Q: What does G0W0@ωB97X-D3(BJ)//ωB97X-D3(BJ) give for gaseous Lu(OH)2 (name: dihydroxolutetium) (remark: not checked against measurements)?
A: The ionisation energy of occupied level 7, counted from the highest, degenerate levels grouped is 16.0 eV, the ionisation energy of occupied level 8, counted from the highest, degenerate levels grouped is 16.6 eV, the ionisation energy of occupied level 9, counted from the highest, degenerate levels grouped is 29.1 eV and the ionisation energy of occupied level 10, counted from the highest, degenerate levels grouped is 36.1 eV.

Q: What does HSE06-D3//r2SCAN+rVV10 give for SiH3(NMe2) adsorbed on α-cristobalite SiO2(101) with 4.9 NH2 per nm² (undissociated, 0.61 molecules/nm²) (remark: not checked against measurements; the surface is metastable, as it has a lower form)?
A: The adsorption energy E$_{ads}$ (negative = exothermic) is -0.58 eV.

Q: What does PW6B95-D3(BJ)//ωB97X-D3(BJ) give for the gas-phase reaction of (η5-C5H5)Ni(NO) with CH$_{3}$OH to form Ni(CH$_{3}$O)(NO) and C5H6 (remark: the same calculation in ωB97M-V missed its lab check on activation energies; the saddle lies below the separated products; spin-contaminated)?
A: The enthalpic barrier at 298 K from infinitely separated reactants along the singlet reaction path is 114.4 kJ mol⁻¹.

Task: estimate the r2SCAN+rVV10 result for the reaction Zn-O + H2 → Zn-H + H-O of one molecule with one Zn-O bond in amorphous ZnSnO$_{3}$ network (at one 1.88 Å bond picked for a low product, with the attacked Zn bonded to 4 O, and the leaving O to 3 Zn at angles of 97° and 101° to the bond, before the molecule comes) (remark: a learned potential made the glass).
Answer: Bader effective charge of the Zn being attacked 1.27 e and Bader charge on the leaving O atom -1.24 e

Q: What does optB88-vdW//rev-vdW-DF2 give for SiH$_{3}$SiH$_{2}$SiH$_{2}$ on N(CH$_{3}$)$_{2}$-covered, Si-terminated TaSi$_{2}$(10$\bar{1}$2) (N(CH$_{3}$)$_{2}$ coverage 3.9 nm⁻²) (1.53 nm² surface supercell) (remark: the same calculation in rev-vdW-DF2 missed its lab check on clean surfaces; the surface itself rearranges; the layer rearranges into a higher form than its reference, and a lower one may exist; an adsorbed state may be short-lived)?
A: The formation energy referenced to gas-phase SiH$_{4}$ and H$_{2}$ is -0.04 eV and the change in E$_{ads}$ with respect to the pristine surface (positive = less strongly bound) is 1.30 eV.

Task: estimate the r²SCAN result for an In atom (bonded to 6 O; 2.69 Å from the defect) at interstitial H (charge +1; as a hydroxyl; nearest metals In at 2.6 Å, In at 2.7 Å, In at 2.8 Å, In at 2.9 Å and In at 3.0 Å) in indium zinc oxide (amorphous, 2 In per 1 Zn) (remark: such values missed their lab check, which had only other elements; a learned potential made the glass).
Answer: quadrupole coupling constant C_Q of ¹¹⁵In 139 MHz and asymmetry parameter of the nuclear quadrupole interaction 0.89

Task: estimate the DD-PBE0 on HSE06 geometries result for Ca on Y's site next to Hf on Y's site in cubic Y2O3 in Ia-3 (charge +1, spin 1/2, on the Y site with 6 O at a mean 2.28 Å and the Y site with 6 O at a mean 2.28 Å, about C1 symmetry, nucleus: Y with 6 O at 2.17 to 2.53 Å, 2.53 Å from the atom with the most spin).
Answer: Voronoi spin population of the atom -0.001 electrons

Task: estimate the RPBE on r2SCAN geometries result for Bi incorporated on the Nb sublattice (BiNb) in Nb$_{4}$N$_{3}$ in I4/mmm, #139 (energetically preferred site among the inequivalent ones) (remark: not checked against measurements).
Answer: solution energy of Bi relative to bulk Bi and bulk Nb 5.62 eV

Task: estimate the HSE result for the Al–Si complex (AlHf–SiHf) in HfZrO$_{4}$ in Pc, #7 (polar orthorhombic phase, Hf and Zr in alternate (001) planes, charge 0, spin 1/2, about C1 symmetry, nucleus: Si with 4 O at 1.67 to 1.70 Å, part of the defect, 2.86 Å from the atom with the most spin) (remark: a lower, rearranged state exists; the isotropic part lacks core polarization).
Answer: isotropic part of the ²⁹Si hyperfine tensor 1.35 MHz and ²⁹Si anisotropic HFCC A$_{aniso}$ (A∥ = A$_{iso}$ + 2A_aniso) -0.42 MHz

Q: What does HSE give for Ta incorporated on the Ti sublattice (TaTi) in rutile TiO$_{2}$ (charge 0, spin 1/2, about C2v symmetry, nucleus: O with 3 Ti at 1.86 to 2.03 Å, 2.03 Å from the atom with the most spin, mean of 2 alike, the lower in isotropic coupling's size of 2 such) (remark: the defect's images may have set the spin's place)?
A: The ¹⁷O A-tensor eigenvalue of smallest magnitude is 0.66 MHz, the ¹⁷O A-tensor eigenvalue of intermediate magnitude is 7.81 MHz, the oxygen-17 hyperfine interaction tensor eigenvalue farthest from zero is 9.61 MHz and the core contribution to the ¹⁷O Fermi contact term is -1.21 MHz.

Q: What does LAK with a full core hole on r2SCAN geometries give for an O atom (neighbours Ga at 1.87 Å (which has 4 O), Zn at 1.95 Å (4 O), In at 2.07 Å (4 O); 3.2 Å from the defect) at an O vacancy (charge +2; the missing O was bonded to 1 In and 2 Ga; nearest metals In at 1.9 Å, Ga at 2.2 Å, Ga at 2.7 Å, Ga at 3.4 Å and Ga at 3.5 Å) in amorphous In-Ga-Zn-O (In:Ga:Zn = 3:2:1) (1 eV smearing, energy calibration from the experimental ZnO peak position) (remark: not checked against measurements; a learned potential made the glass; includes a lasting rearrangement of the glass)?
A: The O K-edge absorption cross section at the 1st of 2 peaks is 1.30 Mb and the maximum cross-section σ$_{max}$ of O K-edge absorption peak 2 of 2 is 0.43 Mb.

Task: estimate the r²SCAN result for the Be–F complex (BeGa–FN) in hexagonal GaN (charge +1, Cs symmetry, atom: the defect's F, with 3 Ga and 1 Be as neighbours).
Answer: maximum eigenvalue of the atom's 3×3 on-site Hessian block (all other atoms frozen) 5.35 eV/Å², on-site force constant along the intermediate principal axis (all other atoms fixed) 4.87 eV/Å² and on-site IFC (softest axis, other atoms fixed) 3.43 eV/Å²

Q: What does RPBE//r2SCAN+rVV10 give for the etch step (*C)2(*CF)CF + F(g) → (*C)(*CF)CF2 + *C• (F• breaking the C-C back bond) on diamond(100)-(2×1), with one F on each dimer atom (1.01 nm² cell) (remark: r2SCAN+rVV10 missed its lab check on barriers; semilocal DFT tends to lower or remove radicals' barriers)?
A: The ΔE‡ relative to the adsorbed state is 3.31 eV, the E$_{TS}$ − E$_{separated}$ reactants is 3.32 eV and the energy barrier for the back reaction is 0.91 eV.

Q: What does HSE give for the Mg–Sc complex (MgHf–ScHf) in monoclinic HfO$_{2}$ in P2$_{1}$/c, #14 (charge 0, spin 1/2, about C1 symmetry, nucleus: O with 1 O at 1.33 Å, 1 Sc at 2.28 Å, 1 Hf at 2.30 Å and 1 Mg at 2.44 Å, with the most spin)?
A: The isotropic hyperfine interaction with the oxygen-17 nucleus is -45.4 MHz, the anisotropic part b of the ¹⁷O hyperfine interaction (A∥ = a$_{iso}$ + 2b) is -78.3 MHz, the Voronoi spin population of the atom is 0.435 electrons, the site-projected net spin of s character (PAW sphere) is 0.008 electrons and the p-orbital spin population in the atom's PAW sphere is 0.368 electrons.

Q: What does RPBE//rev-vdW-DF2 give for the reaction MoCp2Cl2* → MoCpCl2* + (Cp)* on Mo(110) precovered with 5.7 CH3 per nm² (1.75 nm² surface supercell) (remark: an adsorbed state may be short-lived; no saddle, and the path may rise further; the reactant is unbound in this method, so this means little)?
A: The proposed-path barrier height above the adsorbed initial state is 0.20 eV.

Task: estimate the optB88-vdW on rev-vdW-DF2 geometries result for an ordered monolayer of the carboxylic acid C13H10O2 (R-COOH → RCOO* + ½ H2, R = biphenyl-4-yl) on pristine Cu(100) (5.26 molecules/nm², 2 per cell) (remark: not checked against measurements; noisy by about 0.05 eV).
Answer: work function of the unfunctionalized surface 4.84 eV